Q: What does PBE give for Hf2V3In4 in P63/mcm?
A: The V/N is 19.8 Å³/atom.

Q: What does PBEsol give for SiPb in I-4m2?
A: The electronic DOS in a window of about ±0.2 eV centered on the Fermi energy is 0.459 states/eV per atom and the mean Fermi speed is 12.04 10⁵ m/s.